Computed values

crystalline germanium (Fd-3m) with 6.8×10²⁰ cm⁻³ of lead impurities occupying 1.56% of the lattice sites, neutral dopants in a periodic supercell, lattice constants fixed at the undoped r2SCAN values, -43m site symmetry | r²SCAN (remark: not checked against measurements) | mean nearest-neighbor distance of Pb: 2.631 Å | displacement of Pb from the lattice site: 0.00 Å | mean nearest-neighbor distance of the replaced atom in the undoped host: 2.458 Å